DFT results

With r²SCAN+rVV10, we obtain for w-Al₀.₆₇Sc₀.₃₃N:B with B at 8.33% of cation sites ((0001) film, -1% biaxial strain, one Al₂₈Sc₁₆B₄N₄₈ SQS, single-domain) (remark: not checked against measurements) an elastic stiffness constant C11 of 309 GPa, an elastic stiffness constant C12 of 160 GPa, an elastic stiffness constant C13 of 126 GPa, an elastic stiffness constant C33 of 211 GPa and an elastic stiffness constant C44 of 90 GPa. With transition-state theory on r²SCAN+rVV10, we obtain for the reaction O-Hf(NEt2)3* + H2S → O-Hf(NEt2)2(SH)* + HNEt2 (co-reactant's ligand exchange; following O-H* + Hf(NEt2)4 → O-Hf(NEt2)3* + HNEt2; the grafted Hf is bonded to one O and one OH of the surface) on low-cristobalite SiO₂(101) with 4.9 single silanol groups per square nanometre (surface cell area 1.63 nm²) (remark: this method missed its lab check on barriers; a higher saddle may lie on the way; a lower path may exist) a log k (base 10, s⁻¹) referenced to the adsorbed state, T = 300 °C of 6.2 and a log k (base 10, s⁻¹) referenced to the adsorbed state, T = 400 °C of 7.2. With r²SCAN+rVV10//rev-vdW-DF2, we obtain for the surface reaction Mo(PF₂)₂(PF₃)₃_ads → Mo(PF₂)₂(PF₃)₂_ads + PF₃_ads over Mo(110) (remark: the same calculation in rev-vdW-DF2 missed its lab check; a bond is so stretched that an adsorbate may be little more than its pieces; the barrier may be too low, as DFT didn't follow the whole path) an activation barrier relative to the adsorbed reactant of 0.33 eV. Calculations on the gas-phase dissociative ionization e⁻ + WF2Cl2 → WF2Cl + Cl⁺ + 2 e⁻ with B2GP-PLYP-D3(BJ)//ωB97X-D3(BJ) (remark: not checked against measurements) yield a thermochemical threshold at 0 K of 16.65 eV.